{"formula": "the aqueous cleavage of the Si-N bond of Si(OH)3-NHSi(OH)3 (a cluster model of silicon nitride) by OH⁻", "case": "3 further explicit waters, etchant at 1 mol/L, associative path", "xc": "ωB97M-V/C-PCM//B3LYP-D4", "remark": "this method missed its lab check; the change with temperature is unreliable; ωB97M-V's Si-N barriers are far below those from measured etch rates", "log10 of the reaction rate per bond in 1/s from the Eyring equation at 80 °C with 1 M etchant": 5.6}